Q: What does PBE give for a neutral Mo-on-Si antisite (MoSi) in Cr3Si-type Mo3Si (supercell size: 32 atoms, chemical potential limit: Si-rich)?
A: The defect formation energy is 2.79 eV.

Task: estimate the r²SCAN result for a neutral Si-on-Ge antisite (SiGe) (site 3 of 9) in Ge3Si (P3m1, no. 156) (supercell size: 36 atoms, chemical potential limit: Ge-rich).
Answer: defect formation energy -0.10 eV

Task: estimate the LDA result for a neutral Bi-on-Se antisite (BiSe) (3-fold site) in BiSbSeTe2 (P1, no. 1) (30-atom supercell, referenced to the pure elements) (remark: doubtful: it includes the strain energy of another functional's geometry).
Answer: defect formation energy 0.87 eV

Q: What does PBE+D3(BJ) give for a neutral H interstitial (H_{i}) in Mg3H4Se5 (P-3m1, no. 164) (36-atom supercell, referenced to the pure elements)?
A: The defect formation energy is 1.11 eV.

Task: estimate the PBEsol result for a neutral vacant Si site (VSi) (next to 3 Mo, 5 Si and 2 W) in WMoSi4 (Cmmm, no. 65) (48-atom supercell, referenced to the pure elements) (remark: doubtful: it includes the strain energy of another functional's geometry).
Answer: defect formation energy 2.91 eV

Task: estimate the SevenNet-0 (machine-learned potential) result for a neutral O vacancy (site 1 of 4) in LaYNb2O8 (C2) (24-atom cell, from the pure elements).
Answer: defect formation energy 5.99 eV

Q: What does PBE give for a neutral vacant Ge site (VGe) (site 4 of 4) in GeSi2 (Pm, no. 6) (supercell size: 24 atoms, chemical potential limit: Si-rich)?
A: The defect formation energy is 3.01 eV.

Task: estimate the WC result for a neutral Sb vacancy (3-fold site) in a sheet of Sb2Se3 (30-atom cell, Se-rich).
Answer: defect formation energy 1.68 eV

Q: What does PET-OMat-S (machine-learned potential) give for a neutral vacant Mo site (VMo) (site 2 of 2) in delta3-MoN (supercell size: 32 atoms, chemical potential limit: Mo-rich)?
A: The defect formation energy is 1.27 eV.

Task: estimate the PBEsol result for a neutral vacant Si site (VSi) in β-Si3N4 (supercell size: 28 atoms, chemical potential limit: N-rich).
Answer: defect formation energy 9.09 eV

Q: What does PET-OMAD-S (machine-learned potential) give for a neutral Se-on-Ge antisite (SeGe) in rhombohedral GeSe (supercell size: 32 atoms, chemical potential limit: Se-rich)?
A: The defect formation energy is 0.65 eV.

Task: estimate the PET-OMat-S (machine-learned potential) result for a neutral As vacancy (site 3 of 6) in GaAl2As3 (Cm) (36-atom cell, from the pure elements).
Answer: defect formation energy 3.37 eV